DFT results

PBEsol ΔSCF on r2SCAN+rVV10 geometries run on α-cristobalite-type SiO2(101) with a surface fluorine concentration of 4.9 × 10¹⁸ atoms m⁻², C atom (bonded to 3 H and Si; one of 3 alike) of intact adsorbed SiMe3(NMe2), coverage = 0.61/nm2 (remark: its lab check passed, but had no case like this) finished: core-level C 1s binding energy (from the vacuum level of the adsorbate-free surface, calibrated to one measured line) = 290.42 eV